DFT results

At the HISS level, a Si dangling bond (backed by three Si, a centre of the Pb family) near the interface of interface model 4 of SiO₂ on Si(001) (1.3 Å from interface 1 on the Si side) (remark: one site in one model; shallow levels aren't counted) shows a charge state of lowest formation energy with EF at the silicon valence band edge of 0.00 e and a stable defect charge at the n-type limit of the Si gap (EF = E_CBM) of -1 e.
According to r2SCAN, a silicon vacancy close to the Si(001)/Si₃N₄ interface (1.1 Å on the Si side of interface 2, site with 2 N and 2 Si bonded neighbours) (remark: one site in one model; shallow levels aren't counted; includes a wider rearrangement of the stack) has a charge state of lowest formation energy with EF at the silicon valence band edge of 2 e and a stable defect charge at the n-type limit of the Si gap (EF = E_CBM) of -2 e.